Computed values

Task: estimate the DFT-PBEsol result for Sc₂GaC (space group R3m, #160) (lattice parameters set to Ti₂GaC values).
Answer: basal-plane resistivity scaling figure of merit (ρ0λ) 10.85 10⁻¹⁶ Ω m² and product of resistivity and electron mean free path along the c direction 17.61 10⁻¹⁶ Ω m²